Computed values

At the DFT-PBEsol level, Pb₃SnO₆ (R3̄) (uniaxial strain ε = +1% along [112̄0]) shows an energy difference ΔE with respect to the unstrained lattice of 0.592 meV per atom and a tension-positive uniaxial stress of 1.329 GPa.
At the DFT-PBEsol level, B₃PAsSb (Cm) (uniaxial strain ε = -0.8% along [100]) shows an energy difference ΔE with respect to the unstrained lattice of 0.916 meV per atom and a tension-positive uniaxial stress of -2.537 GPa.